First-principles data

compound	space group	case	theory	result
Sr3Au4Cu2	C2/m, #12	-	PBEsol	density of states within about 0.4 eV of the Fermi level 0.388 states/eV per atom
RuNiAl12	Amm2, #38	neutral aluminum vacancy (next to 10 Al and 1 Ru), 42-atom cell	HSE06	density of states within about 0.4 eV of the Fermi level 0.305 states/eV per atom
Mo3As	Pm-3n, #223	-	SG4	density of states within about 0.4 eV of the Fermi level 0.652 states/eV per atom; shear modulus (Hill average) 100.5 GPa; Young's modulus (Hill average) 266.7 GPa; elastic constant C11 414.9 GPa; elastic constant C12 179.2 GPa; elastic constant C44 90.29 GPa
CaRh3Sn2	P6mm	neutral Rh vacancy, 36-atom cell	r²SCAN+SOC	density of states within about 0.4 eV of the Fermi level 0.474 states/eV per atom
Y2AgCu4Ga3	P-4m2	-	BEEF-vdW	density of states within about 0.4 eV of the Fermi level 0.551 states/eV per atom
SnW2MoS8	Pmm2, #25	tungsten-site tantalum (site 1 of 2), 1 in 4	r²SCAN+D3(BJ)	density of states within about 0.4 eV of the Fermi level 0.271 states/eV per atom
L10 AuCu	P4/mmm, #123	-	LDA	density of states within about 0.4 eV of the Fermi level 0.302 states/eV per atom
TiMoNi2Al4	Pmm2, #25	neutral molybdenum-on-titanium antisite, 32-atom cell	HSE06	density of states within about 0.4 eV of the Fermi level 0.417 states/eV per atom